First-principles data

formula & space group & theory & Drude plasma energy ħΩ_p [eV] & Fermi-surface rms average of v_F [×10⁵ m/s] & ρ_0λ product [×10⁻¹⁶ Ω m²] & minimum plasma energy ħω_p [eV] & highest plasma frequency ω_p in any direction [eV] & figure of merit ρλ along the optimal transport axis [×10⁻¹⁶ Ω m²] \\
\hline
Ta5Ga2Al & I4/mcm & r2SCAN & 2.76 & 3.17 & 22.8 & 2.06 & 3.79 & 13.7 \\